Calculated properties

Cs₂Pb₂S₂Te (space group C2/m)
functional: r2SCAN+rVV10 shifted to the HSE06 gap
refractive index at 589 nm for light polarized at 29° to a: 2.46
real part of the refractive index for E ∥ b at 589 nm: 2.60
refractive index n for 589 nm light polarised at 59° to the c axis: 4.28

C₁₅H₁₆O₂S (space group P1̄)
functional: r2SCAN+rVV10
shear modulus G: 4.6 GPa
modulus of elasticity: 12.2 GPa
Poisson ratio: 0.33
density: 1.41 g/cm3
K: 11.6 GPa
Ranganathan–Ostoja-Starzewski anisotropy index: 5.3

Ru₄Sn₄Sr₃ (space group I4̄3m)
functional: r2SCAN
formation energy per atom: -0.38 eV per atom

Cl₅CsPuRb₂ (space group Immm)
functional: r2SCAN+U
nearest-neighbour bond length d(Pu–Cl): 2.75 Å
nearest-neighbour bond length d(Rb–Cl): 3.23 Å
nearest-neighbour bond length d(Cs–Cl): 3.89 Å

PrZn₁₁ (space group I4₁/amd)
functional: r2SCAN
formation energy per atom: -0.26 eV per atom

BeCl₅Cs₃ (space group I4/mcm)
functional: r2SCAN with spin–orbit coupling
hole-band spin splitting: 0.00 meV
valence-band spin-splitting coefficient α: 0.00 eV Å
conduction-band spin splitting: 0.00 meV
conduction-band spin-splitting coefficient α: 0.00 eV Å

CuO₄SnZn (space group Imma)
functional: r2SCAN+U
largest sphere-integrated spin magnetisation: 0.71 μB
E(best non-AM order) − E(best AM order): -9.6 meV per magnetic atom

CrMn₅Ta₆ (space group Cmmm)
functional: r2SCAN
44 component of the elastic stiffness tensor in Voigt notation: 88.2 GPa
55 component of the elastic stiffness tensor in Voigt notation: 90.6 GPa
66 component of the elastic stiffness tensor in Voigt notation: 174 GPa